First-principles data

DFT-r2SCAN gives an O atom (bonded to 1 In and 2 Ga; 3.89 Å from the defect) at an O vacancy holding one H (charge -1; as H on metal; the missing O was bonded to 3 In and 1 Zn; nearest metals In at 2.0 Å, In at 2.1 Å, Zn at 2.4 Å, Zn at 3.2 Å and Zn at 3.2 Å) in amorphous multicomponent oxide with In, Ga and Zn cations in a mole ratio of 2:1:3 (remark: such values missed their lab check; a learned potential made the glass; it may ionize in a larger cell; metals trap two of the electrons, and in HSE06 such forms are almost never as stable as charge +1; includes a lasting rearrangement of the glass) a nuclear quadrupole coupling constant C_Q of ¹⁷O of 5.21 MHz and an electric-field-gradient (EFG) asymmetry η of 0.50.